Computed values

Pb₂BiTaO₆ (Fm3̄m, no. 225) by PBE -> formation energy -1.64 eV per atom